{"compound": "Ti2NbO6", "space_group": "P-31m", "method": "r2SCAN+U", "avg. Bader charge (Ti) [e]": 2.24, "avg. Bader charge (Nb) [e]": 2.92, "avg. Bader charge (O) [e]": -1.23}
{"compound": "Fe6CoRu", "space_group": "R-3m", "method": "r2SCAN", "avg. Bader charge (Fe) [e]": 0.16, "avg. Bader charge (Co) [e]": -0.24, "avg. Bader charge (Ru) [e]": -0.70}